At the DFT (PBEsol) level, a (100)-oriented surface of TiCoPtGa (I-4m2) (9.6 Å film) shows a γ_surf of 2.37 J/m². According to r²SCAN+D3(BJ), a (100)-oriented surface of NaLaTiO4 (P4/nmm) (7.5 Å film) has a γ_surf of 1.15 J/m². According to r²SCAN+D3(BJ)-ATM, a (100)-oriented surface of Hg3ZnTe4 (I-42m) (9.6 Å film) (remark: doubtful: it includes the strain energy of another functional's geometry) has a γ_surf of 0.49 J/m². At the DFT (r2SCAN) level, a (010)-oriented surface of Sc2Ga3AlN6 (Cmmm) (6.4 Å film) shows a γ_surf of 0.94 J/m². According to hybrid DFT (HSE06), a (001)-oriented surface of SrV2O6 (C2/c) (5.6 Å film) (remark: doubtful: it includes the strain energy of another functional's geometry) has a γ_surf of 0.36 J/m². At the r²SCAN+rVV10+SOC level, a (110)-oriented surface of La6Co2N (C2/m) (11.2 Å film) (remark: doubtful: it includes the strain energy of another functional's geometry) shows a γ_surf of 0.78 J/m². At the hybrid DFT (HSE06) level, the (100) surface of ZrPt7Ge2 (I4/mmm) (8.0 Å film) (remark: doubtful: it includes the strain energy of another functional's geometry) shows a γ_surf of 1.81 J/m². At the hybrid DFT (HSE06) level, a (11-20)-oriented surface of LiCaGaF6 (P312) (5.1 Å film) shows a γ_surf of 0.62 J/m². According to DFT (r2SCAN), a (010)-oriented surface of BaIn2Ga (Amm2) (7.6 Å film) has a γ_surf of 0.52 J/m². At the HISS level, a (110)-oriented surface of MoAl4 (I4/m) (9.3 Å film) (remark: doubtful: it includes the strain energy of another functional's geometry) shows a γ_surf of 1.82 J/m². According to WC, a (100)-oriented surface of Ni7GaP2 (I4/mmm) (5.4 Å film) (remark: doubtful: it includes the strain energy of another functional's geometry) has a γ_surf of 2.19 J/m². At the hybrid DFT (HSE06) level, the (001) surface of HfTi2Sb (Cmcm) (7.8 Å film) (remark: doubtful: it includes the strain energy of another functional's geometry) shows a γ_surf of 1.95 J/m². At the PET-MAD-S 1.6 (machine-learned potential) level, a (010)-oriented surface of Ag2In (Pnma) (4.2 Å film) shows a γ_surf of 0.80 J/m². At the PET-MAD-S 1.6 (machine-learned potential) level, a (110)-oriented surface of Hf2PdCu (P4/mmm) (4.6 Å film) shows a γ_surf of 1.73 J/m². At the PET-OMat-S (machine-learned potential) level, a (0001)-oriented surface of CoPt2Al4 (R-3m) (13.5 Å film) shows a γ_surf of 1.25 J/m². According to HISS, a (10-11)-oriented surface of BaMg2Ag2Ga2 (R-3m) (11.6 Å film) (remark: doubtful: it includes the strain energy of another functional's geometry) has a γ_surf of 0.94 J/m². According to HISS, a (11-20)-oriented surface of HfTi2MoN4 (P-3m1) (7.3 Å film) (remark: doubtful: it includes the strain energy of another functional's geometry) has a γ_surf of 2.38 J/m². At the AM05 level, the (010) surface of Mg2La3Pt2AuIn (Amm2) (6.6 Å film) (remark: doubtful: it includes the strain energy of another functional's geometry) shows a γ_surf of 1.30 J/m². According to DFT (PBEsol), a (110)-oriented surface of Sc5AuCu4 (P4/mmm) (9.2 Å film) has a γ_surf of 1.37 J/m². According to hybrid DFT (HSE06), a (11-20)-oriented surface of ZrTiNb2N4 (P3m1) (4.5 Å film) (remark: doubtful: it includes the strain energy of another functional's geometry) has a γ_surf of 2.59 J/m². At the PET-OMat-S (machine-learned potential) level, a (100)-oriented surface of HfPd5Cu2 (I4/mmm) (6.0 Å film) shows a γ_surf of 1.68 J/m². According to hybrid DFT (HSE06), a (010)-oriented surface of In2AlP3 (Cm) (18.3 Å film) has a γ_surf of 0.79 J/m². According to DFT (r2SCAN), a (010)-oriented surface of Pd5Au (Cmmm) (11.7 Å film) has a γ_surf of 1.77 J/m². According to optB88-vdW, a (010)-oriented surface of BaC2 (C2/c) (9.4 Å film) (remark: doubtful: it includes the strain energy of another functional's geometry) has a γ_surf of 0.82 J/m².